formula & symmetry & system & functional & remark & top optical phonon [cm-1] \\
\hline
Ba2PtH4 & I4/mmm & on the lattice of Sr2PtH4 & GGA-PBEsol & without LO-TO splitting & 1959 \\
In2Al5As5Sb2 & R3m & - & PET-MAD-S 1.6 (machine-learned potential) & without LO-TO splitting & 376 \\
InGaAsBi & P3m1 & on the lattice of InGaPBi & AM05 & without LO-TO splitting & 251 \\
MnPd$_2$Pt & P4/mmm, #123 & - & r²SCAN & without LO-TO splitting & 218 \\
MgCdHgS$_3$ & Imm2, #44 & - & r²SCAN & without LO-TO splitting & 346 \\
ZnLa$_3$O & Pm-3m, #221 & - & SevenNet-l3i5 (machine-learned potential) & without LO-TO splitting & 287 \\
Ca$_6$Al$_2$C & C2/m, #12 & - & MACE-MPA-0 (machine-learned potential) & without LO-TO splitting & 366 \\
Hf$_4$PtPd & P4/mmm, #123 & -2.4% uniaxial strain along [001] & GGA-PBEsol & without LO-TO splitting & 180 \\
Rb$_2$PdO$_2$ & Cmc2$_1$, #36 & on the lattice of K2PdO2 & r²SCAN & without LO-TO splitting & 563 \\
BaCaBi2O4I2 & Amm2 & +3% biaxial strain in the (001) plane & GGA-PBEsol & without LO-TO splitting & 497 \\
Ba2TiMnSe6 & P-3m1 & +1.5% biaxial strain in the (0001) plane & GGA-PBEsol & not the ground state; without LO-TO splitting & 292 \\
Ga2B3P5 & Imm2 & - & GGA-PBEsol & without LO-TO splitting & 729 \\
LaNiRuSi2 & I-4m2 & - & HSE06 & without LO-TO splitting & 392 \\
La3FeGe & P4mm & - & PET-OMat-S (machine-learned potential) & without LO-TO splitting & 171 \\
Rb$_2$N$_3$I & P4/mbm, #127 & - & GGA-PBEsol & without LO-TO splitting & 2168 \\
CaCuTeF & P4/nmm & +1.5% biaxial strain in the (001) plane, other dimensions held & HSE06 & without LO-TO splitting & 268 \\